Crystal  Case  Theory  Remark  Result
CH$_3$CH$_2$I* → CH$_2$CH$_2$I* + H* on Mo(110) precovered with 1.8 CH$_2$CHCHCH$_2$/nm²  lateral cell area: 1.12 nm²  RPBE//rev-vdW-DF2  an adsorbed state may be short-lived; the layer has a lower arrangement that the search missed; the saddle is mainly another motion than the bond's breaking; further bonds break past the saddle  reverse reaction barrier with respect to separately adsorbed products 0.19 eV
HCOOH(a) → HCO(a) + OH(a) on Ru(0001) precovered with 5.9 × 10¹⁴ CH$_3$/cm²  lateral cell area: 1.02 nm²  rev-vdW-DF2  this method missed its lab check on clean surfaces' barriers; an adsorbed state may be short-lived  reverse reaction barrier with respect to separately adsorbed products 0.69 eV
Si$_2$H$_6$* → 2 SiH$_3$* on mixed Ni/Si-terminated NiSi(111) with 8.6 CO/nm² preadsorbed  lateral cell area: 1.16 nm²  optB88-vdW//rev-vdW-DF2  the same calculation in rev-vdW-DF2 missed its lab check on clean surfaces' barriers; the surface itself rearranges; the layer rearranges into a higher form than its reference, and a lower one may exist; the saddle has no imaginary mode on a rigid slab; DFT didn't follow the whole path  reverse reaction barrier with respect to separately adsorbed products 2.68 eV
the reaction AlH(CH3)2* → AlH(CH3)* + CH3* on Al/Sc-terminated Al3Sc(111) precovered with 5.2 I per nm²  1.16 nm² cell  r2SCAN+rVV10//rev-vdW-DF2  the same calculation in rev-vdW-DF2 missed its lab check on clean surfaces' barriers; only an estimate, as no saddle converged  reverse reaction barrier with respect to separately adsorbed products 0.85 eV; E$_a$,app (from the gas-phase reactant) -0.53 eV
CH$_2$CHCH* dissociation to CH$_2$CCH* and H* on the Al/Rh-terminated RhAl(110) surface at a preadsorbed Al(CH$_3$) coverage of 5.9 nm⁻²  lateral cell area: 1.01 nm²  RPBE//rev-vdW-DF2  an adsorbed state may be short-lived; the barrier may be far too high, as the path may not begin at the reactant's lowest pose; the layer rearranges into a higher form than its reference, and a lower one may exist; only an estimate, as no saddle converged  reverse reaction barrier with respect to separately adsorbed products 0.82 eV
surface step Si$_3$H$_8$* + Br* → SiH$_3$SiH$_2$SiH$_2$* + HBr* on the Si-terminated (112) surface of tetragonal WSi$_2$ with 6.4 pre-adsorbed Br per nm²  lateral cell area: 1.24 nm²  RPBE//rev-vdW-DF2  the surface itself rearranges; the layer rearranges into a lower form than its reference; the layer has a lower arrangement that the search missed; the barrier may be too high, as the path starts above the reactants' lowest state; the layer rearranges into a higher form than its reference, and a lower one may exist  reverse reaction barrier with respect to separately adsorbed products 1.39 eV
cleavage of SiH$_2$Cl$_2$* into SiH$_2$Cl* and Cl* on the (100) face of Co/Si-terminated CoSi predosed with 3.2 Me-amd per square nanometre  1.56 nm² cell, Me-amd: N,N'-dimethylacetamidinate  optB88-vdW//rev-vdW-DF2  the same calculation in rev-vdW-DF2 missed its lab check on clean surfaces' barriers; the layer rearranges into a lower form than its reference; the layer has a lower arrangement that the search missed  reverse reaction barrier with respect to separately adsorbed products 1.30 eV
H transfer to the surface (SiH$_3$CH$_3$* → SiH$_2$CH$_3$* + H*) on the Si-terminated Mo$_3$Si(110) slab with a preadsorbed Br layer of 7.4 atoms nm⁻²  lateral cell area: 1.35 nm²  RPBE//rev-vdW-DF2  the layer rearranges into a higher form than its reference, and a lower one may exist  reverse reaction barrier with respect to separately adsorbed products 0.79 eV; E$_a$,app (from the gas-phase reactant) 1.94 eV
elementary step SiH$_2$Cl$_2$(ads) → SiHCl$_2$(ads) + H(ads) on CsCl-structured RuSi(110) terminated by both Ru and Si, at PF$_3$ precoverage of 3.1 nm⁻²  lateral cell area: 0.97 nm²  r2SCAN+rVV10//rev-vdW-DF2  the same calculation in rev-vdW-DF2 missed its lab check on clean surfaces' barriers  reverse reaction barrier with respect to separately adsorbed products 0.44 eV; E$_a$,app (from the gas-phase reactant) -1.18 eV; E$_{TS}$(covered) − E$_{TS}$(clean), both relative to the gas phase 0.33 eV
reaction SiH$_2$Cl$_2$* → SiH$_2$Cl* + Cl* on Si-terminated CoSi$_2$(111) precovered with 1.3 iPr-amd per nm²  1.49 nm² cell, iPr-amd: N,N'-diisopropylacetamidinate  RPBE//rev-vdW-DF2  -  reverse reaction barrier with respect to separately adsorbed products 1.75 eV; E$_a$,app (from the gas-phase reactant) 2.19 eV
reaction Si3H8* + F* → SiH3SiH2SiH2* + HF* on Si-terminated IrSi(011) (axes b < a < c) precovered with 5.1 F per nm²  lateral cell area: 1.57 nm²  r2SCAN+rVV10//rev-vdW-DF2  the same calculation in rev-vdW-DF2 missed its lab check on clean surfaces' barriers; the barrier may be too high, as the path starts above the reactants' lowest state; the layer rearranges into a higher form than its reference, and a lower one may exist; only an estimate, as no saddle converged; further bonds break past the saddle  reverse reaction barrier with respect to separately adsorbed products 1.93 eV
step TaCl* → Ta* + Cl* on the Si-terminated TaSi$_2$(10-12) surface with a Cl precoverage of 5.2 nm⁻²  lateral cell area: 1.53 nm²  RPBE//rev-vdW-DF2  the surface itself rearranges; the barrier may be too high, as the path starts above the reactants' lowest state; the saddle has no imaginary mode on a rigid slab; the layer rearranges into a higher form than its reference, and a lower one may exist; the barrier may be too low, as DFT didn't follow the whole path  reverse reaction barrier with respect to separately adsorbed products 2.11 eV